DFT results

the aqueous cleavage of the Si-Si bond of SiH2-Si on an edge of a ten-atom cage cut from silicon and capped with H, as on a (100) face (a cluster model of silicon) by water, 3 further explicit waters, in pure water, direct path with no adduct by ωB97M-V/SMD//B3LYP-D4 (remark: this method missed its lab check; rough, as its top isn't a saddle) → gas-phase electronic contribution to the activation free energy at 25 °C 154.5 kJ/mol, contribution of implicit solvation to the free energy of activation at 25 °C -76.2 kJ/mol, ΔZPE term of the free-energy barrier ΔG‡ at 25 °C -0.3 kJ/mol, thermal enthalpy term ΔH‡_therm of the Gibbs energy of activation at 25 °C -0.3 kJ/mol, activation entropy term −TΔS‡ at 25 °C 43.9 kJ/mol
diamond cubic silicon, substitutional Y (YSi) by r²SCAN with HSE06 band edges (remark: not converged with the cell's size; a charge may not be stable; this method missed its lab check on levels) → zero-phonon transition energy for hole capture by the q = -1 defect 0.66 eV